Computed values

Crystal & Space group & Case & Functional & Work function [eV] \\
\hline
AlMgB$_{4}$ & #71 & (112) surface & r²SCAN & 4.1 \\
CrAl$_{2}$MnN$_{4}$ & #82 & (110) surface & r²SCAN & 4.0 \\
Ru$_{2}$NbTi & #225 & (221) surface & GGA-PBEsol & 4.1 \\
LiPd3H4 & Pbam & (201) surface & r²SCAN & 4.7 \\
MnPtO4 & I41md & (100) surface & r²SCAN & 7.1 \\
Pb$_{2}$Dy$_{3}$Nd$_{3}$C$_{2}$ & #166 & (11-20) surface & r²SCAN & 2.5 \\
Ta$_{2}$CP & #194 & (10-12) surface & r²SCAN & 4.0 \\
GaIn$_{2}$Mg$_{5}$ & #140 & (411) surface & DFT-LDA & 3.9 \\
IrNiY$_{2}$ & #225 & (211) surface, non-spin-polarized & r²SCAN & 3.1 \\
Zr$_{5}$Sc$_{4}$ & #166 & (11-20) surface & r²SCAN & 3.1 \\
AlGaY & #194 & (11-20) surface & r²SCAN & 4.3 \\
MoZrN$_{2}$ & #62 & (101) surface & r²SCAN & 3.5 \\
Re$_{4}$Ta$_{5}$Ti & #123 & (110) surface & r²SCAN & 4.7 \\
Ba2HfNbO6 & Fm-3m & (110) surface & r²SCAN+rVV10 & 2.9 \\
τ-manganese aluminum & - & (110) surface & r²SCAN & 4.6 \\
Zn$_{2}$Ca & #194 & (10-11) surface & r²SCAN & 2.7 \\